{"formula": "SnO2 (tin dioxide)", "sg": "P3221, #154", "xc": "MACE-MPA-0 (machine-learned potential)", "E_f [eV/atom]": -1.5, "experiment": "SnO2 (rutile, P42/mnm): formation enthalpy = -138.8 kcal/mol"}
{"formula": "Hg2MgTe3", "sg": "I-4m2, #119", "xc": "SevenNet-l3i5 (machine-learned potential)", "E_f [eV/atom]": -0.4}
{"formula": "ordered Ta0.8Nb0.2C", "sg": "C2/m, #12", "xc": "vdW-DF-C09", "remark": "doubtful: it includes the strain energy of another functional's geometry", "E_f [eV/atom]": -0.7}
{"formula": "GaAl3In2Sc4N10", "sg": "Cm, #8", "xc": "PBEsol", "E_f [eV/atom]": -1.2}
{"formula": "CoTa2", "sg": "I4/mcm, #140", "xc": "MACE-MPA-0 (machine-learned potential)", "E_f [eV/atom]": -0.3}
{"formula": "ordered Ge0.5Sn0.5O2", "sg": "Cmmm, #65", "xc": "rev-vdW-DF2", "remark": "doubtful: it includes the strain energy of another functional's geometry", "E_f [eV/atom]": -1.8}
{"formula": "PtHfSi", "sg": "Pnma, #62", "xc": "PBEsol", "E_f [eV/atom]": -1.2}
{"formula": "InAlO3", "sg": "R3m", "xc": "PBEsol", "E_f [eV/atom]": -2.3}